Computed values

K4CO4 [C2/c] by HSE06 → calculated direct band gap 4.35 eV
rhombohedral Cs2 S1 [R-3m] by HSE06 → calculated direct band gap 3.46 eV